[LDA] Ca2H3PO6 (#189), uniaxially strained by +2.4% along [0001] (remark: doubtful): hole eff. mass (directional harmonic avg.) = 1.292 m₀